Calculated properties

compound; system; theory; remark; result
a regular O atom near the interface of GeO2 on Ge(001); 0.6 Å into the amorphous GeO2 from interface 1, total charge +1, reaction: H in a bond of the channel → H on the interface's O; r2SCAN meta-GGA; "one path at one site in one model; an end point may not be fully relaxed; more than one step, with one saddle converged; not checked against measurements"; activation energy of the reverse reaction 2.00 eV
dissociation of adsorbed SiH2I2 into SiH2I* and I* on Si-terminated CoSi2(111) bearing 3.6 CO per nm²; A = 1.12 nm²; harmonic transition-state theory on rev-vdW-DF2; "this method missed its lab check on clean surfaces' barriers; any barrier to entering the layer is left out"; log10 of the reactive uptake coefficient at 300 °C, excluding site blocking by the layer -3.1
In2O3 (amorphous); "In atom (bonded to 5 O and 1 H; to 6 O without the defect; 2.00 Å from the defect) at an O vacancy holding two H (charge +2; as one H on metal and a hydroxyl; the missing O was bonded to 4 In; nearest metals In at 2.1 Å, In at 2.1 Å, In at 2.4 Å, In at 2.6 Å and In at 3.5 Å)"; HSE06 on r2SCAN geometries; "such values missed their lab check, which had only other elements; a learned potential made the glass"; quadrupole coupling constant C_Q of ¹¹⁵In -240 MHz
bare InAs(110); reaction ZnEt2 → ZnEt* + Et* (dissociative adsorption), 1.57 nm² cell; r2SCAN+rVV10; -; "ΔZPE‡ (transition state minus adsorbed state) 0.00 eV; zero-point vibrational contribution to the energy of the activated complex, relative to the separated reactants -0.02 eV; ZPE(adsorbed state before reaction) − ZPE(separated reactants) -0.01 eV; zero-point energy correction to the reaction energy from the separated reactants to the product 0.01 eV"